Computed values

At the WC level, tetragonal Sc2Ru4GaTl [P4/mmm] shows a density of states within about 0.2 eV of the Fermi energy of 1.230 states/eV per atom.
At the r2SCAN meta-GGA level, orthorhombic NbIr2Rh [Cmcm] shows a density of states within about 0.2 eV of the Fermi energy of 0.420 states/eV per atom.
According to GGA-PBEsol, L10 TiIr (+5.4% shear strain between [001] and [100]) has a density of states within about 0.2 eV of the Fermi energy of 0.946 states/eV per atom, a mean magnitude of the group velocity on the Fermi surface of 4.431 10⁵ m/s, an energy relative to the unstrained structure of 10.42 meV atom⁻¹ and a shear component of the stress tensor of 4.359 GPa.
At the r2SCAN meta-GGA level, hexagonal Ti4AlC2Se [P-6m2] (on the lattice of Hf4AlC2Se) shows a density of states within about 0.2 eV of the Fermi energy of 0.322 states/eV per atom.
According to DFT-LDA, HfNi4Au [F-43m] has a density of states within about 0.2 eV of the Fermi energy of 0.612 states/eV per atom.
According to GGA-PBEsol, rock-salt scandium monophosphide [Fm-3m] has a density of states within about 0.2 eV of the Fermi energy of 0.132 states/eV per atom and an energy relative to the NiAs-type phase of -124.6 meV atom⁻¹.
According to HSE12, orthorhombic Hf4Zr2FeAs2 [Amm2] (-2% uniaxial strain along [010]) has a density of states within about 0.2 eV of the Fermi energy of 0.418 states/eV per atom, an energy relative to the unstrained structure of 4.804 meV atom⁻¹ and a σ_uniaxial (tensile > 0) of -4.160 GPa.
According to HSE06 hybrid DFT, Zr2InN [P63/mmc] (+1.6% biaxial strain in the (0001) plane) has a density of states within about 0.2 eV of the Fermi energy of 0.353 states/eV per atom and a direction-averaged in-plane stress σ_ip (positive for tension) of 4.233 GPa.
According to GGA-PBEsol, tetragonal Ti4CuAl [P4/mmm] has a density of states within about 0.2 eV of the Fermi energy of 0.921 states/eV per atom.
At the rev-vdW-DF2 level, orthorhombic Ta3W [Immm] shows a density of states within about 0.2 eV of the Fermi energy of 0.945 states/eV per atom and a mean magnitude of the group velocity on the Fermi surface of 5.057 10⁵ m/s.
At the MS-PBEl level, tetragonal ZrPt6Ag [P4/mmm] (-2.4% biaxial strain in the (001) plane) shows a density of states within about 0.2 eV of the Fermi energy of 0.769 states/eV per atom, an energy relative to the unstrained structure of 18.59 meV atom⁻¹ and a direction-averaged in-plane stress σ_ip (positive for tension) of -8.538 GPa.
At the HSE06 hybrid DFT level, D03 triiron aluminide shows a density of states within about 0.2 eV of the Fermi energy of 0.602 states/eV per atom and an electron spin polarization in an energy window around E_F of -62.26 %.
According to TPSS, tetragonal Zr2IrNi3Si4 [P-4m2] (+1% biaxial strain in the (001) plane, other dimensions held) has a density of states within about 0.2 eV of the Fermi energy of 0.410 states/eV per atom.
According to MS2, MAX-phase Ti2GaC (-2.4% uniaxial strain along [0001]) has a density of states within about 0.2 eV of the Fermi energy of 0.333 states/eV per atom.
According to M06-SX, tetragonal Pd6Si [P4/mmm] (at 2 GPa) has a density of states within about 0.2 eV of the Fermi energy of 0.209 states/eV per atom.
According to HISS, tetragonal Pd2Pt3Ni2 [I4mm] (on the lattice of Co2Pt3Ni2) has a density of states within about 0.2 eV of the Fermi energy of 0.471 states/eV per atom, an electron spin polarization in an energy window around E_F of -53.80 % and a largest atomic spin magnetic moment of 0.999 μB.
At the r2SCAN-L level, YSc2SiC [P4/mmm] shows a density of states within about 0.2 eV of the Fermi energy of 0.473 states/eV per atom.
At the r2SCAN+rVV10 level, tetragonal VNi2Zn3 [P4/mmm] shows a density of states within about 0.2 eV of the Fermi energy of 0.549 states/eV per atom.
At the GGA-PBEsol level, tetragonal W2B (tungsten hemiboride) [I4/mcm] (at 3 GPa) shows a density of states within about 0.2 eV of the Fermi energy of 0.573 states/eV per atom.
According to r2SCAN meta-GGA, Ir7Pt [Fmm2] (+3% uniaxial strain along [001]) has a density of states within about 0.2 eV of the Fermi energy of 1.321 states/eV per atom, an energy relative to the unstrained structure of 17.14 meV atom⁻¹ and a σ_uniaxial (tensile > 0) of 11.92 GPa.
At the LAK level, TiPt3Al5 [Imm2] shows a density of states within about 0.2 eV of the Fermi energy of 0.535 states/eV per atom.
At the PBEsol+SOC level, tetragonal Co2AuSn [P4/mmm] (-1% biaxial strain in the (100) plane) shows a density of states within about 0.2 eV of the Fermi energy of 0.817 states/eV per atom, a largest atomic spin magnetic moment of 0.645 μB and a highest atom-resolved orbital moment m_L in absolute value of 0.026 μB.
According to r2SCAN meta-GGA, ScWCo [Imma] has a density of states within about 0.2 eV of the Fermi energy of 0.619 states/eV per atom.
At the PBEsol+SOC level, orthorhombic NiAu4Cu3 [Pmmm] shows a density of states within about 0.2 eV of the Fermi energy of 0.455 states/eV per atom.
According to optB88-vdW, monoclinic Mo5Cu2 [C2/m] has a density of states within about 0.2 eV of the Fermi energy of 0.739 states/eV per atom.
At the HSE06 hybrid DFT level, monoclinic ordered Sr0.5Ca0.5As2 [C2/m] shows a density of states within about 0.2 eV of the Fermi energy of 0.259 states/eV per atom.
At the vdW-DF-C09 level, orthorhombic BaCu2O3 [Cmmm] (+1% biaxial strain in the (001) plane) shows a density of states within about 0.2 eV of the Fermi energy of 0.305 states/eV per atom.
According to rMS-RPBEl, tetragonal Ru4CoAl5 [P4/mmm] has a density of states within about 0.2 eV of the Fermi energy of 0.669 states/eV per atom.
According to r2SCAN meta-GGA, cubic Mo3Zn [Pm-3n] has a density of states within about 0.2 eV of the Fermi energy of 0.610 states/eV per atom, a modulus of rigidity (Hill average) of 108.7 GPa, a Hill-averaged Young's modulus of 283.1 GPa, a single-crystal elastic constant C11 of 432.0 GPa, a single-crystal elastic constant C12 of 142.2 GPa and a single-crystal elastic constant C44 of 89.54 GPa.
At the SCAN+rVV10 level, orthorhombic CaMg2Ir [Cmcm] (+0.5% biaxial strain in the (001) plane) shows a density of states within about 0.2 eV of the Fermi energy of 0.392 states/eV per atom.
At the DFT-LDA level, monoclinic TiCo2Al5 [P2/m] shows a density of states within about 0.2 eV of the Fermi energy of 0.623 states/eV per atom.
According to GGA-PBEsol, orthorhombic Ti4RuCu3 [Pmm2] has a density of states within about 0.2 eV of the Fermi energy of 0.817 states/eV per atom.